DFT results

Compound  Case  Functional  Remark  (+/-) transition level below the conduction band [eV]
F_O defect in a-In-Zn-O (In/Zn = 1/3)  O site originally coordinated by three Zn at 1.95, 1.99 and 2.04 Å and one In at 2.08 Å  HSE06 hybrid DFT  a learned potential made the glass; not checked against measurements; one site in one model; one of its charges may have a lower form; may include the glass's own relaxation; the ion has left its site, so it's more like an interstitial near a neutral vacancy; includes a lasting rearrangement of the glass  -0.98
Cl_O in amorphous In-Ga-Zn-O (In:Ga:Zn = 1:4:1)  O site originally coordinated by three Ga at 1.85, 1.90 and 2.13 Å and one Zn at 2.20 Å  HSE06 hybrid DFT  a learned potential made the glass; not checked against measurements; one site in one model  -0.16